With r2SCAN+rVV10, we obtain for the reaction O-H* + GeCl4 + MeNH2 → O-GeCl3* + MeNH2·HCl (first ligand exchange) on hydroxylated α-cristobalite SiO2(101) (single silanols, 4.9 OH/nm²) (1.63 nm² supercell) (remark: this method missed its lab check on barriers) a forward barrier from the adsorbed state of 0.32 eV, an energy of the activated complex with the isolated reactants taken as zero of -1.09 eV, an E(TS) − E(adsorbed products) of 0.86 eV and an overall barrier height including desorption, max(E_j − E_i) over all states i and later states j of 1.43 eV.